DFT results

1. PdF₄ (Fdd2, no. 43): r²SCAN (remark: signs depend on the cell's orientation) piezoelectric strain coefficient d15 -6.1 pC/N, piezoelectric strain coefficient d24 -5.1 pC/N, piezoelectric strain coefficient d31 -2.0 pC/N, piezoelectric strain coefficient d32 0.7 pC/N, piezoelectric strain coefficient d33 -7.5 pC/N